Simulation summary

[rev-vdW-DF2//r2SCAN+rVV10] a rearranged form of amorphous InGaZnO4 with OH, after replacing 0.9 OH per nm² by Br, 1.16 nm² cell (remark: one patch of a glass that a learned potential made): modification-induced vacuum level shift, measured against the potential deep inside the slab = 0.48 eV